Relaxed structures from a DFT study of O on Sb's site at the Al core of the 90° Shockley partial in AlSb (F-43m)

They can include metastable forms and reference structures, such as a clean host or a free molecule. Learned potentials proposed many of the starting structures, and made any amorphous part.

The defect in the dipole's cell (Al288OSb287, charge +1), relaxed in r2SCAN:
576
Lattice="21.3824 -21.4636 0.0156 23.9224 21.4636 -0.0279 0 0 17.4789" pbc="T T T"
Sb 17.082 -14.752 0.017
Sb 24.655 -14.756 0.007
Al 19.611 -13.852 0.015
Al 27.146 -13.828 0.018
Sb 11.963 -11.193 0.026
Sb 19.567 -11.171 0.022
Sb 27.102 -11.161 0.013
Al 14.496 -10.26 0.024
Al 22.094 -10.28 0.015
Al 29.609 -10.277 0.008
Sb 14.526 -7.561 0.033
Sb 22.122 -7.6 0.023
Sb 29.623 -7.609 0.012
Al 17.08 -6.683 0.035
Al 24.646 -6.702 0.014
Al 32.135 -6.744 0.028
Al 9.427 -6.629 0.007
Sb 32.195 -4.067 0.025
Sb 24.766 -4.02 0.016
Al 19.748 -3.126 0.032
Al 27.293 -3.114 0.005
Sb 3.83 -0.462 0.041
Al 1.271 0.457 0.001
Al 22.604 0.455 0.028
Sb 22.986 3.117 0.012
Sb 38.602 3.083 0.012
Al 18.025 4.021 -0.008
Al 25.532 4.033 0.006
Al 41.13 4.033 -0.011
Al 10.803 4.169 -0.008
Sb 33.325 6.64 0.036
Sb 18.158 6.688 0.003
Sb 25.675 6.71 0.005
Al 20.664 7.587 0
Al 28.216 7.6 0.009
Al 35.874 7.562 0.003
Sb 13.224 10.28 -0.01
Sb 20.714 10.26 0.007
Sb 28.276 10.286 0.002
Al 15.728 11.135 0.032
Al 23.22 11.172 -0.003
Al 30.813 11.187 0.016
Sb 23.194 13.852 -0.008
Sb 30.818 13.883 -0.007
Al 18.197 14.677 -0.008
Al 25.707 14.75 -0.014
Al 20.567 18.314 -0.021
Sb 17.18 -4.002 0.054
Al 11.958 -2.883 0.095
Sb 20.05 -0.457 0.077
Al 33.298 3.937 0.089
Sb 15.703 13.792 0.077
Al 34.72 -3.275 0.216
Sb 35.26 -0.665 0.734
Sb 37.909 -0.666 1.927
Sb 7.955 -0.381 2.026
Sb 11.904 2.846 1.996
Sb 31.331 -0.501 2.13
Al 5.257 0.464 2.118
Al 26.424 0.462 2.12
Al 42.837 0.474 2.146
Al 7.162 4.02 2.125
Al 14.227 4.074 2.115
Sb 18.515 -18.326 2.19
Al 21.031 -17.423 2.189
Sb 20.889 -14.751 2.193
Sb 28.411 -14.768 2.172
Al 15.76 -13.898 2.202
Al 23.402 -13.859 2.189
Sb 15.752 -11.195 2.209
Sb 23.351 -11.183 2.193
Sb 30.839 -11.176 2.19
Al 10.691 -10.263 2.211
Al 18.29 -10.281 2.209
Al 25.859 -10.279 2.195
Al 33.354 -10.347 2.188
Sb 33.342 -7.701 2.192
Sb 10.705 -7.554 2.198
Sb 18.323 -7.589 2.226
Sb 25.881 -7.606 2.194
Al 20.867 -6.703 2.209
Al 28.392 -6.719 2.191
Al 13.248 -6.624 2.211
Sb 5.532 -3.996 2.183
Sb 20.983 -4.021 2.222
Sb 28.487 -4.042 2.187
Sb 13.28 -3.926 2.222
Al 38.27 -3.308 2.19
Al 30.999 -3.176 2.205
Al 8.073 -3.081 2.158
Al 15.868 -3.062 2.212
Al 23.528 -3.118 2.197
Sb 16.044 -0.377 2.169
Sb 23.851 -0.449 2.19
Al 18.693 0.448 2.21
Sb 4.683 3.105 2.151
Sb 19.196 3.096 2.188
Sb 26.806 3.123 2.177
Al 37.19 3.885 2.194
Al 21.73 4.006 2.187
Al 29.393 3.99 2.183
Sb 37.138 6.603 2.181
Sb 14.415 6.731 2.169
Sb 21.891 6.683 2.186
Sb 29.491 6.678 2.186
Al 32.051 7.547 2.229
Al 9.505 7.635 2.162
Al 16.925 7.574 2.185
Al 24.412 7.6 2.185
Sb 16.964 10.238 2.207
Sb 24.477 10.282 2.183
Sb 32.086 10.253 2.2
Al 19.461 11.145 2.19
Al 27.001 11.185 2.182
Sb 19.437 13.818 2.19
Sb 26.994 13.871 2.172
Al 21.931 14.734 2.178
Al 29.524 14.778 2.171
Sb 21.824 17.411 2.163
Al 24.317 18.324 2.156
Sb 23.988 21 2.155
Al 35.838 -6.853 2.304
Sb 34.535 3.031 2.324
Sb 35.801 -4.202 2.43
Al 33.785 0.453 2.654
Al 10.881 4.047 4.143
Sb 11.974 -0.304 4.183
Al 38.929 0.453 4.23
Sb 3.945 -0.453 4.284
Sb 27.561 -0.455 4.335
Sb 41.523 -0.463 4.265
Al 1.37 0.461 4.311
Al 9.102 0.546 4.276
Al 30.074 0.458 4.257
Sb 8.406 3.145 4.324
Sb 15.441 3.168 4.321
Al 41.125 4.024 4.338
Sb 10.759 6.715 4.319
Sb 25.608 17.429 4.339
Al 20.568 18.331 4.34
Sb 22.308 -18.343 4.36
Al 24.81 -17.446 4.351
Sb 17.077 -14.762 4.38
Sb 24.659 -14.774 4.364
Al 19.608 -13.863 4.375
Al 27.157 -13.88 4.352
Sb 11.958 -11.205 4.393
Sb 19.569 -11.183 4.382
Sb 27.091 -11.211 4.368
Al 14.489 -10.26 4.393
Al 22.094 -10.29 4.376
Al 29.588 -10.32 4.369
Sb 29.576 -7.668 4.375
Sb 14.508 -7.555 4.399
Sb 22.127 -7.611 4.382
Al 32.097 -6.889 4.377
Al 24.646 -6.705 4.375
Al 9.423 -6.644 4.384
Al 17.054 -6.647 4.402
Sb 32.09 -4.255 4.366
Sb 39.501 -4.103 4.402
Sb 24.762 -4.029 4.372
Sb 9.396 -3.937 4.37
Sb 17.124 -3.946 4.42
Al 4.202 -3.135 4.36
Al 19.71 -3.106 4.396
Al 27.284 -3.128 4.366
Al 11.968 -3.018 4.41
Sb 19.942 -0.431 4.412
Al 14.828 0.55 4.383
Al 22.561 0.453 4.369
Sb 22.976 3.112 4.365
Sb 30.649 3.088 4.393
Sb 38.578 3.11 4.358
Al 17.985 4.005 4.367
Al 25.529 4.019 4.357
Sb 33.316 6.628 4.442
Sb 18.137 6.679 4.377
Sb 25.672 6.699 4.363
Al 35.87 7.547 4.375
Al 13.227 7.642 4.353
Al 20.651 7.576 4.369
Al 28.214 7.592 4.364
Sb 13.215 10.29 4.372
Sb 20.709 10.25 4.37
Sb 28.272 10.281 4.364
Al 15.734 11.107 4.4
Al 23.215 11.168 4.368
Al 30.809 11.181 4.375
Sb 15.721 13.757 4.446
Sb 23.196 13.848 4.361
Sb 30.812 13.881 4.36
Al 18.196 14.691 4.383
Al 25.708 14.749 4.354
Al 33.283 3.923 4.509
Al 34.511 -3.302 4.608
Sb 34 -0.682 5.145
Sb 31.337 -0.67 6.309
Sb 7.726 -0.436 6.425
Al 42.833 0.461 6.44
Sb 18.494 -18.338 6.547
Al 21.019 -17.44 6.541
Sb 28.404 -14.758 6.538
Al 23.395 -13.874 6.547
Sb 30.845 -11.192 6.543
Al 25.848 -10.296 6.544
Al 30.952 -3.3 6.538
Al 8.02 -3.12 6.546
Sb 37.914 -0.513 6.464
Sb 23.84 -0.449 6.534
Al 5.136 0.456 6.479
Al 26.387 0.476 6.527
Sb 4.675 3.111 6.517
Sb 26.781 3.134 6.548
Sb 11.937 3.259 6.509
Al 7.152 4.037 6.51
Al 21.74 4.006 6.548
Al 29.353 4.019 6.549
Al 9.509 7.608 6.497
Al 24.417 7.592 6.549
Al 26.998 11.169 6.55
Sb 26.98 13.854 6.542
Al 29.506 14.748 6.545
Al 21.942 14.751 6.543
Sb 21.836 17.431 6.526
Al 24.332 18.339 6.521
Sb 24.033 21.018 6.459
Sb 20.879 -14.765 6.556
Al 15.806 -13.855 6.57
Sb 15.774 -11.167 6.571
Sb 23.341 -11.197 6.558
Al 10.69 -10.275 6.58
Al 18.308 -10.27 6.563
Al 33.349 -10.327 6.574
Sb 33.339 -7.676 6.585
Sb 10.694 -7.566 6.578
Sb 18.339 -7.585 6.562
Sb 25.863 -7.626 6.557
Al 28.372 -6.753 6.557
Al 35.847 -6.848 6.639
Al 20.88 -6.701 6.561
Al 13.235 -6.631 6.585
Sb 28.436 -4.09 6.558
Sb 5.493 -4.03 6.557
Sb 20.997 -4.022 6.555
Sb 13.255 -3.917 6.602
Al 38.234 -3.194 6.563
Al 23.539 -3.118 6.553
Al 15.842 -3.023 6.616
Al 18.641 0.469 6.601
Al 11.966 0.629 6.616
Sb 19.199 3.108 6.556
Al 37.287 4.008 6.579
Al 14.437 4.123 6.571
Sb 21.894 6.686 6.553
Sb 29.475 6.699 6.558
Sb 37.197 6.691 6.558
Sb 14.445 6.771 6.551
Al 16.956 7.604 6.573
Al 32.031 7.574 6.598
Sb 16.976 10.261 6.589
Sb 24.474 10.274 6.551
Sb 32.075 10.269 6.57
Al 19.48 11.145 6.558
Sb 19.457 13.81 6.554
Sb 35.816 -4.195 6.717
Sb 15.928 -0.322 6.73
Sb 34.743 3.083 6.698
Al 35.48 0.499 7.018
Sb 27.719 -0.45 8.648
Al 39.183 0.443 8.59
Al 30.323 0.455 8.608
Sb 22.287 -18.344 8.722
Al 24.785 -17.441 8.712
Sb 24.656 -14.764 8.727
Al 19.614 -13.857 8.744
Al 27.143 -13.829 8.702
Sb 19.569 -11.174 8.749
Sb 27.101 -11.162 8.725
Al 22.095 -10.283 8.743
Al 29.609 -10.276 8.719
Sb 14.528 -7.572 8.75
Sb 22.124 -7.602 8.748
Sb 29.624 -7.608 8.739
Al 17.08 -6.687 8.747
Al 24.646 -6.7 8.741
Sb 39.497 -4.122 8.721
Sb 17.186 -4.002 8.732
Sb 24.766 -4.019 8.739
Al 4.207 -3.125 8.747
Al 19.755 -3.123 8.741
Al 27.293 -3.112 8.735
Sb 20.05 -0.453 8.698
Sb 41.7 -0.465 8.663
Sb 3.932 -0.443 8.707
Al 1.34 0.455 8.694
Al 8.682 0.469 8.747
Al 22.606 0.458 8.703
Sb 8.328 3.139 8.718
Sb 22.988 3.118 8.731
Sb 30.679 3.109 8.707
Sb 38.605 3.081 8.747
Al 25.533 4.03 8.734
Al 41.135 4.03 8.722
Al 10.759 4.146 8.719
Sb 25.67 6.705 8.739
Sb 10.722 6.79 8.708
Al 13.227 7.637 8.74
Al 20.699 7.617 8.747
Al 28.21 7.589 8.745
Al 35.872 7.56 8.745
Sb 13.22 10.282 8.736
Sb 20.731 10.285 8.748
Sb 28.26 10.271 8.741
Al 23.235 11.188 8.737
Sb 30.773 13.843 8.742
Sb 23.204 13.866 8.731
Al 18.2 14.68 8.73
Al 25.716 14.761 8.728
Sb 25.612 17.441 8.714
Al 20.574 18.316 8.714
Sb 17.085 -14.756 8.754
Sb 11.959 -11.195 8.77
Al 14.496 -10.271 8.757
Al 9.375 -6.708 8.767
Al 32.136 -6.745 8.76
Sb 32.196 -4.068 8.762
Sb 9.289 -4.026 8.768
Al 11.829 -3.137 8.758
Sb 11.179 -0.515 8.815
Sb 15.616 3.267 8.779
Al 33.295 3.936 8.827
Al 18.111 4.085 8.767
Sb 33.322 6.638 8.776
Sb 18.197 6.74 8.76
Al 15.729 11.136 8.774
Al 30.795 11.155 8.757
Sb 15.704 13.794 8.817
Al 34.722 -3.275 8.954
Al 15 0.7 9.174
Sb 35.261 -0.664 9.476
Al 12.752 0.717 10.546
Sb 37.916 -0.662 10.662
Al 26.432 0.464 10.838
Al 7.045 4.113 10.848
Sb 18.518 -18.326 10.922
Al 21.033 -17.424 10.915
Sb 20.89 -14.75 10.925
Sb 28.364 -14.697 10.89
Al 15.763 -13.898 10.94
Al 23.403 -13.857 10.915
Sb 15.754 -11.194 10.945
Sb 23.35 -11.18 10.924
Sb 30.827 -11.142 10.911
Al 18.295 -10.286 10.937
Al 25.858 -10.275 10.915
Al 33.348 -10.331 10.928
Sb 33.341 -7.688 10.931
Sb 18.329 -7.595 10.941
Sb 25.878 -7.601 10.924
Al 20.872 -6.705 10.934
Al 28.39 -6.716 10.922
Al 13.269 -6.622 10.922
Sb 5.511 -4.007 10.946
Sb 20.993 -4.022 10.933
Sb 28.481 -4.038 10.922
Sb 13.341 -3.913 10.888
Al 38.273 -3.304 10.928
Al 30.995 -3.174 10.94
Al 15.978 -3.093 10.935
Al 23.538 -3.116 10.922
Sb 31.32 -0.498 10.865
Sb 23.864 -0.446 10.881
Al 5.117 0.462 10.947
Al 42.858 0.474 10.864
Sb 4.608 3.114 10.896
Sb 19.287 3.113 10.941
Sb 26.81 3.126 10.909
Sb 11.933 3.243 10.894
Al 37.193 3.883 10.931
Al 21.795 4.026 10.934
Al 29.395 3.992 10.919
Al 14.389 4.192 10.932
Sb 37.14 6.602 10.921
Sb 21.921 6.7 10.93
Sb 29.494 6.681 10.924
Sb 14.459 6.827 10.943
Al 16.974 7.629 10.944
Al 24.434 7.611 10.928
Al 9.466 7.677 10.872
Sb 24.484 10.29 10.925
Sb 32.09 10.257 10.942
Al 19.482 11.171 10.933
Al 27.006 11.187 10.926
Sb 19.447 13.839 10.93
Sb 26.988 13.87 10.918
Al 21.941 14.748 10.918
Al 29.514 14.771 10.928
Sb 21.83 17.423 10.903
Al 24.322 18.334 10.896
Sb 24.02 21.012 10.856
Al 10.697 -10.256 10.959
Sb 10.716 -7.543 10.95
Al 35.839 -6.847 11.044
Al 8.035 -3.064 10.981
Sb 16.521 -0.471 11.008
Al 19.013 0.441 10.967
Al 32.054 7.549 10.971
Sb 16.984 10.282 10.955
Sb 7.703 -0.38 11.065
Sb 34.533 3.031 11.063
Sb 35.803 -4.196 11.17
Al 33.777 0.454 11.392
Sb 41.538 -0.456 12.992
Al 30.063 0.459 12.997
Al 38.94 0.455 12.964
Al 10.691 4.214 13.045
Sb 22.273 -18.337 13.108
Al 24.766 -17.427 13.105
Sb 17.082 -14.758 13.119
Sb 24.638 -14.758 13.107
Al 19.614 -13.859 13.112
Al 27.126 -13.84 13.094
Sb 11.965 -11.203 13.135
Sb 19.57 -11.177 13.121
Sb 27.076 -11.179 13.105
Al 22.098 -10.285 13.114
Al 29.579 -10.306 13.107
Al 14.493 -10.248 13.128
Sb 29.571 -7.655 13.112
Sb 22.122 -7.605 13.12
Sb 14.517 -7.538 13.132
Al 32.093 -6.881 13.117
Al 17.08 -6.683 13.137
Al 24.645 -6.704 13.114
Al 9.462 -6.568 13.134
Sb 32.086 -4.248 13.104
Sb 39.502 -4.095 13.141
Sb 24.756 -4.025 13.112
Sb 9.499 -3.835 13.13
Al 4.176 -3.135 13.12
Al 19.765 -3.122 13.131
Al 27.28 -3.126 13.106
Al 12.17 -3.012 13.127
Sb 3.829 -0.46 13.091
Sb 27.545 -0.451 13.075
Sb 12.736 -0.382 13.052
Al 1.296 0.462 13.077
Al 22.702 0.452 13.123
Sb 15.552 3.107 13.067
Sb 23.025 3.121 13.116
Sb 30.647 3.089 13.133
Sb 38.584 3.111 13.095
Sb 8.214 3.309 13.057
Al 18.049 4.012 13.112
Al 25.562 4.031 13.103
Al 41.131 4.027 13.076
Sb 18.169 6.686 13.122
Sb 25.694 6.712 13.108
Sb 10.71 6.851 13.05
Al 35.874 7.548 13.115
Al 20.675 7.585 13.113
Al 28.232 7.608 13.107
Al 13.214 7.685 13.112
Sb 13.212 10.327 13.117
Sb 20.718 10.258 13.112
Sb 28.291 10.298 13.106
Al 15.736 11.126 13.146
Al 23.222 11.171 13.11
Al 30.83 11.209 13.117
Sb 23.192 13.849 13.104
Sb 30.847 13.916 13.105
Al 18.199 14.7 13.125
Al 25.702 14.746 13.101
Sb 25.59 17.423 13.087
Al 20.57 18.337 13.08
Sb 17.186 -4 13.151
Sb 20.159 -0.463 13.178
Al 15.292 0.414 13.19
Al 33.282 3.924 13.249
Sb 33.319 6.63 13.183
Sb 15.723 13.773 13.188
Al 34.509 -3.297 13.347
Al 8.808 0.726 13.311
Sb 33.993 -0.678 13.884
Al 10.983 0.858 14.707
Sb 31.329 -0.668 15.049
Sb 37.92 -0.508 15.2
Al 42.807 0.462 15.194
Sb 11.891 3.311 15.203
Al 14.4 4.089 15.233
Sb 23.989 21.014 15.228
Sb 18.487 -18.334 15.295
Al 21.009 -17.431 15.298
Sb 20.876 -14.756 15.304
Sb 28.364 -14.677 15.296
Al 23.392 -13.864 15.301
Al 15.807 -13.846 15.309
Sb 15.774 -11.156 15.312
Sb 23.338 -11.188 15.305
Sb 30.832 -11.15 15.295
Al 10.702 -10.253 15.317
Al 18.313 -10.27 15.311
Al 25.848 -10.293 15.302
Al 33.343 -10.307 15.321
Sb 33.337 -7.66 15.327
Sb 18.341 -7.588 15.322
Sb 25.859 -7.622 15.305
Sb 10.728 -7.539 15.31
Al 28.371 -6.754 15.304
Al 20.882 -6.703 15.313
Al 13.27 -6.598 15.337
Sb 28.431 -4.089 15.301
Sb 5.506 -4.032 15.293
Sb 21.001 -4.025 15.322
Al 30.948 -3.299 15.28
Al 38.235 -3.189 15.303
Al 8.028 -3.082 15.292
Al 15.938 -3.07 15.348
Al 23.545 -3.12 15.308
Sb 7.456 -0.454 15.288
Sb 23.87 -0.451 15.334
Al 4.959 0.465 15.314
Al 26.407 0.477 15.295
Sb 4.62 3.133 15.276
Sb 19.251 3.106 15.301
Sb 26.792 3.138 15.302
Al 21.773 4.015 15.296
Al 29.361 4.025 15.296
Al 37.291 4.008 15.317
Al 7.064 4.139 15.272
Sb 14.435 6.748 15.268
Sb 21.91 6.691 15.298
Sb 29.484 6.707 15.301
Sb 37.201 6.692 15.297
Al 16.941 7.595 15.3
Al 24.429 7.599 15.293
Al 32.038 7.586 15.34
Al 9.481 7.66 15.262
Sb 16.972 10.255 15.327
Sb 24.481 10.277 15.293
Sb 32.088 10.285 15.31
Al 19.475 11.14 15.297
Al 27.004 11.173 15.291
Sb 19.452 13.805 15.295
Sb 26.984 13.854 15.283
Al 21.935 14.746 15.285
Al 29.511 14.753 15.284
Sb 21.823 17.425 15.269
Al 24.315 18.336 15.267
Al 35.847 -6.839 15.382
Sb 13.327 -3.89 15.395
Al 18.88 0.445 15.353
Sb 34.745 3.084 15.437
Sb 35.815 -4.187 15.456
Sb 16.322 -0.413 15.465
Al 35.482 0.5 15.753
O 10.718 0.327 16.505
Al 9.015 0.583 17.158
Al 39.174 0.443 17.337
Sb 27.728 -0.452 17.412
Sb 41.686 -0.467 17.418
Al 12.221 -0.279 17.35
Al 30.328 0.455 17.357
Al 14.747 0.607 17.434
Sb 8.358 3.184 17.379
Sb 10.725 6.809 17.443
Sb 25.602 17.429 17.45
Sb 22.284 -18.336 17.482
Al 24.785 -17.43 17.482
Sb 39.492 -4.125 17.462
Sb 9.416 -3.928 17.465
Al 4.196 -3.133 17.477
Sb 30.683 3.109 17.452
Sb 15.513 3.185 17.453
Al 13.227 7.635 17.459
